HSE predicts that tetragonal Rb3Li(O2)4 (No. 139) (remark: the magnetic order is undecided) has a max. atomic moment of 0.34 Bohr magnetons, a net magnetization of 0.22 T and a ferromagnetic stabilization energy relative to the lowest competing magnetic order of 0.0 meV per magnetic atom.

r²SCAN predicts that monoclinic V5Al2 (No. 12) has a max. atomic moment of 1.27 Bohr magnetons, a net magnetization of 0.00 T, a spin polarization ratio at the Fermi energy (absolute value) of 0.00 % and a ferromagnetic stabilization energy relative to the lowest competing magnetic order of -24 meV per magnetic atom.

r²SCAN gives orthorhombic Ce2Te3 (No. 62) (remark: the magnetic order is undecided) a max. atomic moment of 1.05 Bohr magnetons, a net magnetization of 0.00 T and a ferromagnetic stabilization energy relative to the lowest competing magnetic order of -1 meV per magnetic atom.

r²SCAN+rVV10 gives monoclinic In7CrAs8S32 (No. 5) (remark: the magnetic order is undecided) a max. atomic moment of 2.59 Bohr magnetons, a net magnetization of 0.03 T and a ferromagnetic stabilization energy relative to the lowest competing magnetic order of 0.0 meV per magnetic atom.

r²SCAN predicts that Co2RuSn3 (Pmma) has a max. atomic moment of 1.47 Bohr magnetons, a net magnetization of 0.00 T, a spin polarization ratio at the Fermi energy (absolute value) of 0.00 % and a ferromagnetic stabilization energy relative to the lowest competing magnetic order of -41 meV per magnetic atom.

r²SCAN gives tetragonal V4Ni5 (No. 139) a max. atomic moment of 0.62 Bohr magnetons, a net magnetization of 0.00 T, a spin polarization ratio at the Fermi energy (absolute value) of 0.00 % and a ferromagnetic stabilization energy relative to the lowest competing magnetic order of -6 meV per magnetic atom.

HSE gives orthorhombic Ta3O8 (No. 26) (remark: the magnetic order is undecided) a max. atomic moment of 0.79 Bohr magnetons, a net magnetization of 0.00 T and a ferromagnetic stabilization energy relative to the lowest competing magnetic order of -37 meV per magnetic atom.

r²SCAN predicts that triclinic Cd15Be8AuO24 (No. 1) has a max. atomic moment of 0.30 Bohr magnetons, a net magnetization of 0.00 T and a ferromagnetic stabilization energy relative to the lowest competing magnetic order of -2 meV per magnetic atom.

HSE gives Ca8La8Mn7Fe8ZrO48 (P1) (remark: the magnetic order is undecided) a max. atomic moment of 3.98 Bohr magnetons and a net magnetization of 0.78 T.

r²SCAN predicts that orthorhombic Ti2Ni3Ir3 (No. 47) has a max. atomic moment of 0.34 Bohr magnetons, a net magnetization of 0.10 T, a spin polarization ratio at the Fermi energy (absolute value) of 16 % and a ferromagnetic stabilization energy relative to the lowest competing magnetic order of 4 meV per magnetic atom.

r²SCAN predicts that cubic EuCuH3 (No. 221) has a max. atomic moment of 6.72 Bohr magnetons, a net magnetization of 1.63 T, a spin polarization ratio at the Fermi energy (absolute value) of 7 % and a ferromagnetic stabilization energy relative to the lowest competing magnetic order of 24 meV per magnetic atom.

r²SCAN+rVV10 predicts that tetragonal FeIn8Ga7Sb16 (No. 121) has a max. atomic moment of 3.45 Bohr magnetons, a net magnetization of 0.00 T and a ferromagnetic stabilization energy relative to the lowest competing magnetic order of -43 meV per magnetic atom.

r²SCAN gives orthorhombic Mn2Pd3 (No. 65) a max. atomic moment of 4.14 Bohr magnetons, a net magnetization of 0.00 T, a spin polarization ratio at the Fermi energy (absolute value) of 0.00 % and a ferromagnetic stabilization energy relative to the lowest competing magnetic order of -140 meV per magnetic atom. As measured, Mn0.80Pd1.20 (alloy, CuAuI type, P4/mmm) has an ordered moment of 4.2 μB (for Mn, 298 K, neutron diffraction).

r²SCAN gives triclinic Y6Bi17HfO36 (No. 1) (remark: the magnetic order is undecided) a max. atomic moment of 0.05 Bohr magnetons and a net magnetization of 0.01 T.

r²SCAN gives tetragonal Fe2NiPt4Cu (No. 99) a max. atomic moment of 3.31 Bohr magnetons, a net magnetization of 0.93 T, a spin polarization ratio at the Fermi energy (absolute value) of 52 % and a ferromagnetic stabilization energy relative to the lowest competing magnetic order of 6 meV per magnetic atom.

r²SCAN predicts that triclinic La17Sc6RuO36 (No. 1) (remark: the magnetic order is undecided) has a max. atomic moment of 2.93 Bohr magnetons, a net magnetization of 0.06 T and a ferromagnetic stabilization energy relative to the lowest competing magnetic order of 0.0 meV per magnetic atom.

r²SCAN+U predicts that triclinic Ti6Nb17WO36 (No. 1) (remark: the magnetic order is undecided) has a max. atomic moment of 0.49 Bohr magnetons, a net magnetization of 0.01 T and a ferromagnetic stabilization energy relative to the lowest competing magnetic order of 0.0 meV per magnetic atom.

HSEsol gives cubic Be26PdSe27 (No. 216) (remark: the magnetic order is undecided) a max. atomic moment of 0.69 Bohr magnetons and a net magnetization of 0.03 T.

r²SCANh gives rhombohedral Mn3TeO6 (No. 148) a max. atomic moment of 4.18 Bohr magnetons, a net magnetization of 0.00 T and a ferromagnetic stabilization energy relative to the lowest competing magnetic order of -18 meV per magnetic atom.

r²SCAN gives orthorhombic Nd2GaTe (No. 63) (remark: 4f moments left out; the magnetic order is undecided) a max. atomic moment of 0.08 Bohr magnetons, a net magnetization of 0.03 T, a spin polarization ratio at the Fermi energy (absolute value) of 1 % and a ferromagnetic stabilization energy relative to the lowest competing magnetic order of 2 meV per magnetic atom.

r²SCAN+rVV10 predicts that cubic Ni3S4 (No. 227) has a max. atomic moment of 0.37 Bohr magnetons, a net magnetization of 0.03 T and a spin polarization ratio at the Fermi energy (absolute value) of 57 %.

r²SCAN predicts that orthorhombic Ti3Zn2In2 (No. 65) has a max. atomic moment of 1.03 Bohr magnetons, a net magnetization of 0.00 T, a spin polarization ratio at the Fermi energy (absolute value) of 0.00 % and a ferromagnetic stabilization energy relative to the lowest competing magnetic order of -35 meV per magnetic atom.

r²SCAN predicts that orthorhombic DyFe6Ge6 (No. 63) (remark: 4f moments left out) has a max. atomic moment of 2.55 Bohr magnetons, a net magnetization of 0.00 T, a spin polarization ratio at the Fermi energy (absolute value) of 0.00 % and a ferromagnetic stabilization energy relative to the lowest competing magnetic order of -14 meV per magnetic atom.

r²SCAN gives trigonal Ta3Fe8Al (No. 156) a max. atomic moment of 2.46 Bohr magnetons, a net magnetization of 1.16 T, a spin polarization ratio at the Fermi energy (absolute value) of 20 % and a ferromagnetic stabilization energy relative to the lowest competing magnetic order of 10 meV per magnetic atom.

r²SCAN gives orthorhombic Fe3B4 (No. 71) a max. atomic moment of 1.82 Bohr magnetons, a net magnetization of 0.00 T, a spin polarization ratio at the Fermi energy (absolute value) of 0.00 % and a ferromagnetic stabilization energy relative to the lowest competing magnetic order of -12 meV per magnetic atom.

r²SCAN predicts that tetragonal Ti2Zn2Al (No. 83) has a max. atomic moment of 0.54 Bohr magnetons, a net magnetization of 0.00 T, a spin polarization ratio at the Fermi energy (absolute value) of 0.00 % and a ferromagnetic stabilization energy relative to the lowest competing magnetic order of -12 meV per magnetic atom.

r²SCAN gives orthorhombic Ca47NiSn16O16 (No. 42) (remark: the magnetic order is undecided) a max. atomic moment of 0.73 Bohr magnetons, a net magnetization of 0.01 T, a spin polarization ratio at the Fermi energy (absolute value) of 7 % and a ferromagnetic stabilization energy relative to the lowest competing magnetic order of 1 meV per magnetic atom.

r²SCAN+U predicts that PbFeV5O11 (Cmc21) (remark: the magnetic order is undecided) has a max. atomic moment of 3.55 Bohr magnetons, a net magnetization of 0.18 T and a ferromagnetic stabilization energy relative to the lowest competing magnetic order of -13 meV per magnetic atom.

HSE predicts that CaFeO2 (P-421m) has a max. atomic moment of 3.36 Bohr magnetons, a net magnetization of 0.00 T and a ferromagnetic stabilization energy relative to the lowest competing magnetic order of -215 meV per magnetic atom.

r²SCAN predicts that monoclinic Mg16Cr7AsN24 (No. 6) (remark: the magnetic order is undecided) has a max. atomic moment of 0.90 Bohr magnetons and a net magnetization of 0.14 T.

r²SCAN gives orthorhombic MoFeSi (No. 62) a max. atomic moment of 2.43 Bohr magnetons, a net magnetization of 0.00 T, a spin polarization ratio at the Fermi energy (absolute value) of 0.00 % and a ferromagnetic stabilization energy relative to the lowest competing magnetic order of -31 meV per magnetic atom.

r²SCAN+U gives NaSn2VO6 (P21/c) a max. atomic moment of 1.49 Bohr magnetons, a net magnetization of 0.00 T and a ferromagnetic stabilization energy relative to the lowest competing magnetic order of -2 meV per magnetic atom.